First-principles data

crystal; space group; system; functional; remark; result
Zr3GeO8; P-43m; -; HSE; -; conduction-band effective mass 2.14 m_e
CrRh₄ intermetallic; I4/m; uniaxially strained by +1% along [100], zero transverse strain; r²SCAN; -; lowest optical phonon frequency at Γ (imaginary shown as negative) 159.4 cm^-1
strontium calcium sulfide (Sr₃CaS₄); Cmmm; -; r2SCAN+D3(BJ)+SOC; -; average volume per atom 26 Å³/atom
cadmium mercury sulfide (Cd₃HgS₄); Amm2; -; r²SCAN; -; "density ρ 5.412 g/cm^3; mean nearest-neighbour distance 2.547 Å; unit cell dimension a 4.169 Å; cell parameter along the b axis 8.330 Å; length of lattice vector c 11.77 Å; Hg-site bond length averaged over the 4 nearest neighbours 2.566 Å"
calcium magnesium arsenide (CaMg₅As₄); P-3m1; (10-10) biaxial strain, ε = -4.5%; HSE; -; calculated E_gap 1.3 eV
CaTiNi2; P4/mmm; -; MACE-MPA-0 (machine-learned potential); -; "elastic stiffness constant C44 28.03 GPa; Poisson's ratio (Hill) 0.308; longitudinal sound velocity vl (polycrystalline) 5.021 km/s; transverse sound velocity vt of the polycrystalline aggregate 2.642 km/s; θD^el 343.4 K"
strontium platinum hydride (Sr₂PtH₄); I4/mmm; -; PET-OMat-S (machine-learned potential); -; average volume per atom 15 Å³/atom
lutetium cobalt germanide (LuCo₂Ge₂); I4/mmm; uniaxial strain ∥ [001]: +3%; HSE; -; average volume per atom 15 Å³/atom
titanium mercury chloride (Ti₂HgCl₄); C2/m; at p = 1.5 GPa; LDA; -; average volume per atom 21 Å³/atom
Pd2PtSe6; R-3; -; BEEF-vdW; -; average volume per atom 22 Å³/atom
IrGa₂ intermetallic; Fm-3m; -; vdW-DF-C09; -; lowest optical phonon frequency at Γ (imaginary shown as negative) 165.0 cm^-1
copper tantalum niobium oxide (Cu₄Ta₃NbO₁₂); C2; -; GGA-PBEsol; -; "relative permittivity εr (electronic contribution, averaged over directions) 5.670; n∞ (orientational average) 2.381"
rubidium magnesium zinc selenide (Rb₂MgZn₂Se₄); C2/m; -; r²SCAN; doubtful; directional harmonic mean hole mass ⟨1/mh*⟩⁻¹ 1.226 m_e
barium strontium aluminum germanide (BaSrAlGe); Amm2; -; HSE12s; -; calculated E_gap 0.0 eV
scandium manganese niobium oxide (Sc₂MnNbO₇); Cm; -; vdW-DF-cx; doubtful; conduction-band effective mass 5.76 m_e
SiGeO₄; Pnc2; -; r²SCAN; -; "density ρ 5.441 g/cm^3; mean nearest-neighbour distance 1.779 Å; unit cell dimension a 4.632 Å; cell parameter along the b axis 4.193 Å; length of lattice vector c 5.176 Å; Si-site bond length averaged over the 6 nearest neighbours 1.801 Å"
CdSnSTe; Pmm2; using the CdHgSTe cell parameters; TPSS; -; near-Fermi-level density of states (DOS, window half-width ≈ 0.2 eV) 0.106 states/eV per atom
TaAu₅ intermetallic; P2/m; -; r²SCAN; -; "near-Fermi-level density of states (DOS, window half-width ≈ 0.4 eV) 0.590 states/eV per atom; highest phonon frequency at q = 0 for the cell used in the calculation 152.3 cm^-1"
La2MnO2; I4/mmm; -; r²SCAN; "not the ground state; doubtful: it relaxed to a cell whose proportions differ from the given one's by over 8%; without LO-TO splitting"; ω_max(Γ) 421 cm^-1
lutetium scandium nitride (LuSc₃N₄); P-43m; -; PET-MAD-S 1.6+D3(BJ) (machine-learned potential); -; "lowest optical phonon frequency at Γ (imaginary shown as negative) 159.9 cm^-1; isotropic average of the lattice thermal conductivity tensor at room temperature 31.52 W/(m·K); isotropic average of the lattice thermal conductivity tensor at room temperature in the absence of isotopic disorder 31.54 W/(m·K)"
BaAgSeF; P4/nmm; -; GGA-PBEsol; -; average volume per atom 22 Å³/atom
MgGeN₂ (magnesium germanium nitride); I-42d; at p = 6 GPa; PET-OMat-S (machine-learned potential); -; "lowest optical phonon frequency at Γ (imaginary shown as negative) 248.9 cm^-1; isotropic average of the lattice thermal conductivity tensor at room temperature 59.52 W/(m·K); lattice thermal conductivity perpendicular to the c axis at room temperature 58.95 W/(m·K); κL along the c axis at room temperature 60.67 W/(m·K); isotropic average of the lattice thermal conductivity tensor at room temperature in the absence of isotopic disorder 65.98 W/(m·K)"
NbRuZn intermetallic; P6₃/mmc; -; HISS+SOC; -; near-Fermi-level density of states (DOS, window half-width ≈ 0.2 eV) 0.547 states/eV per atom
lanthanum lead oxide (LaPbO); P4/nmm; -; HSE; -; average volume per atom 24 Å³/atom